Simulation summary

Task: estimate the MS0 result for the (001) surface of Ba5Bi2O2 (space group C2/m) (15.5 Å film).
Answer: ionization potential 2.78 eV

Q: What does PBEsol give for trigonal MgCd₂Se₃ (101̄0) (space group P3̄m1) (13.7 Å slab)?
A: The ionization potential is 5.94 eV.

Task: estimate the rev-vdW-DF2 result for a 2D slab of hexagonal MoSeTe (space group P6₃mc) (thickness of 4 layers).
Answer: calculated energy gap 0.00 eV

Q: What does r²SCAN+D3(BJ) give for S-site P (P_{S}) (site 2 of 2) in trigonal Pt₃S₂Se₂Te₂ (space group P3m1) (1 of 8 replaced)?
A: The cell parameter a is 3.794 Å, the cell parameter along the c axis is 15.09 Å, the average distance from the impurity site to the 3 nearest atoms is 2.452 Å and the relative change in volume per atom is -1.427 %.

Q: What does HSE06 give for In-site Ga (Ga_{In}) in Cu3Au-type Ni₃In (1 of 8 replaced)?
A: The mean density of states in a window of roughly ±0.4 eV centred on EF is 0.322 states/eV per atom, the spin polarisation of the electronic states near the Fermi level is -16.89 %, the net spin magnetic moment per cell is 11.28 μB and the largest on-site spin moment is 0.601 μB.

Task: estimate the HSE06 result for rhombohedral BaCa₂Mg₂Sn₂ (101̄1) (space group R3̄m) (13.0 Å slab).
Answer: mean density of states in a window of roughly ±0.2 eV centred on EF 0.393 states/eV per atom

Task: estimate the PBEsol result for orthorhombic CsRbCdPb (space group Ama2).
Answer: E_form -0.16 eV per atom

Q: What does r2SCAN give for neutral In on the Au site (In_{Au}) in rhombohedral AuInO₂ (space group R3̄m) (28 atoms/cell)?
A: The average outward movement of the atoms coordinating the defect site is 0.096 Å and the maximum atomic displacement in the host lattice is 0.100 Å.

Task: estimate the PBEsol result for tetragonal Nb₅Ru₃ (110) (space group P4/mmm) (11.2 Å slab).
Answer: E_surf 2.38 J/m2

Task: estimate the r²SCAN+D3(BJ) result for Te-site Bi (Bi_{Te}) (6-fold site) in rhombohedral Te₄O₉ (space group R3̄) (1 of 8 replaced).
Answer: net spin magnetic moment per cell 0.999 μB and largest on-site spin moment 0.072 μB

Task: estimate the PET-OMat-S (machine-learned potential) result for Nb-site vanadium in monoclinic TaNbWCo₉ (space group C2) (1 of 4 replaced).
Answer: substitution energy 0.06 eV

Q: What does r²SCAN-L give for Si-site Pd (Pd_{Si}) in trigonal magnesium orthosilicate (Mg₂SiO₄) (space group P3̄m1) (1 of 6 replaced) (remark: doubtful: it includes the strain energy of another functional's geometry)?
A: The substitution energy is 9.07 eV.

Task: estimate the PBEsol result for rhombohedral B₂NP (112̄0) (space group R3m) (7.3 Å slab).
Answer: electron affinity (EA) 4.81 eV

Q: What does vdW-DF2 give for rhombohedral Li₂AgInCl₆ (space group R3)?
A: The calculated widest band gap in the vicinity of the Fermi level is 2.167 eV and the calculated electronic gap between occupied and empty levels is 2.167 eV.

Task: estimate the HSE06 result for Pd substituting for Cu in T′-La2CuO4 (space group I4/mmm) (1 in 5) (remark: doubtful: it includes the strain energy of another functional's geometry).
Answer: substitution energy -0.20 eV

Task: estimate the PBEsol result for a (100)-oriented film of MnGe₄Se₅ (ca. 9 Å thick, outermost germanium exchanged for tin).
Answer: magnetic moment 0.50 Bohr magnetons per atom

Q: What does r²SCAN+SOC give for the (100) surface of Sc2MoSi2 (space group P4/mbm) (13.3 Å film)?
A: The workfunction is 3.71 eV.

Q: What does r2SCAN give for monoclinic TiV₆Mn₂ (100) (space group C2/m) (4.4 Å slab) (remark: doubtful)?
A: The magnetic moment is 1.46 Bohr magnetons per atom.

Task: estimate the r²SCAN+SOC result for tetragonal Y₂ZnAl (110) (space group P4/mmm) (7.5 Å slab) (remark: doubtful: it includes the strain energy of another functional's geometry).
Answer: E_surf 1.18 J/m2

Q: What does r2SCAN give for tetragonal V₂Pt₃Zn (110) (space group P4/mmm) (7.7 Å slab)?
A: The mean NN distance is 2.615 Å, the distance between the top and bottom atomic planes of the slab is 6.318 Å and the shortest interatomic distance is 2.571 Å.

Task: estimate the PBEsol result for Al substituting for In in Ca2Zn2In (space group P4/mbm) (1 in 6).
Answer: mean density of states in a window of roughly ±0.4 eV centred on EF 0.590 states/eV per atom

Q: What does rMS-RPBEl give for Zr2AgAl (space group P4/mmm)?
A: The mean density of states in a window of roughly ±0.4 eV centred on EF is 0.763 states/eV per atom.

Q: What does PET-OMat-S (machine-learned potential) give for monoclinic La₃InSn₃ (001) (space group C2/m) (14.7 Å slab)?
A: The E_surf is 0.73 J/m2.

Q: What does PBEsol give for Mn-site Mg (Mg_{Mn}) in tetragonal MnFe₂Al (space group I4/mmm) (1 of 8 replaced)?
A: The substitution energy is 1.51 eV.

Task: estimate the PBEsol result for Lu4Sc2IrO12 (space group P1).
Answer: isotropic aggregate VP 5.472 km s⁻¹, vt (polycrystal) 2.871 km s⁻¹ and elastic Debye temperature θD 416.2 K

Task: estimate the LDA result for the (100) surface of La3Si2C2 (space group I4/mmm) (5.7 Å film).
Answer: mean density of states in a window of roughly ±0.2 eV centred on EF 0.773 states/eV per atom

Q: What does HSE06 give for the (100) surface of Ni2Si (space group P4/nmm) (15.3 Å film)?
A: The calculated energy gap is 0.00 eV.
In the lab, bulk Ni2Si (Pnma) shows a band gap of 0 eV (metallic, no gap).

Task: estimate the r2SCAN result for a neutral Y vacancy (V_{Y}) in a sheet of yttrium iodide (YI₃) (32 atoms/cell) (remark: doubtful).
Answer: net spin magnetic moment per cell 0.987 μB

Task: estimate the r2SCAN result for V substituting for Nb (next to 2 Mo, 4 Nb and 8 Ti) in Ti5Nb5Mo2 (space group C2/m) (6.67% V).
Answer: cell parameter a 9.651 Å, lattice parameter b 4.608 Å, cell parameter along the c axis 9.823 Å, average distance from the impurity site to the 14 nearest atoms 2.974 Å and relative change in volume per atom -0.802 %

Task: estimate the HISS result for the (010) surface of RbKC2 (space group Pnma) (11.4 Å film) (remark: doubtful: it includes the strain energy of another functional's geometry).
Answer: E_surf 0.25 J/m2

Task: estimate the HSE12s result for the (10-10) surface of ZrPdAg (space group P63/mmc) (12.3 Å film).
Answer: workfunction 3.26 eV

Q: What does MS0 give for Ca5Bi2O2 (space group P4/mmm)?
A: The electron effective mass is 0.19 m_0.